- rhombohedral W3MnMgN5 (R3m), neutral nitrogen vacancy defect (Vac_N): r²SCAN vacancy-induced change in total magnetic moment 0.03 μB
- orthorhombic ZnTa3N (Cmcm), neutral nitrogen vacancy defect (Vac_N): r²SCAN vacancy-induced change in total magnetic moment 0.00 μB
- NaScSe2 (R-3m), neutral Se vacancy: r²SCAN vacancy-induced change in total magnetic moment 0.00 μB
- orthorhombic Os3Y2Si5 (Pnnm), neutral yttrium vacancy defect (Vac_Y): r²SCAN vacancy-induced change in total magnetic moment 0.00 μB